First-principles data

Formula & Case & Method & Remark & Fermi energy relative to the Si VBM at which charge states +1 and 0 are equally stable [eV] \\
\hline
P on Si's site near the interface of SiO2 on Si(001) (model 3) & 0.3 Å into the Si from interface 1 & HISS & one site in one model; the same calculation in HSE06 missed its lab check & 1.36 \\